1. amorphous SiO2 with 4.1 OH per nm², bis(cyclopentadienyl)ruthenium adsorbed on a full inhibitor layer of (dimethylamino)trimethylsilane (bound by SiMe3(NMe2) + H* → SiC3H9* + C2H7N; 2.8 per nm²), 1.45 nm² cell: transition-state theory on r²SCAN+rVV10 (remark: not checked against measurements; one patch of a glass that a learned potential made; the slab has a lower form; with estimated vibrations) molecular desorption activation energy from the local Arrhenius slope at 250 °C 0.42 eV, log10 of the pre-exponential factor for molecular desorption in s⁻¹ at 250 °C 16.3, log10 k$_{des}$ (k$_{des}$ in s⁻¹) for desorption of the intact molecule at 150 °C 11.2, log10 k$_{des}$ (k$_{des}$ in s⁻¹) for desorption of the intact molecule at 250 °C 12.2, log10 k$_{des}$ (k$_{des}$ in s⁻¹) for desorption of the intact molecule at 350 °C 12.8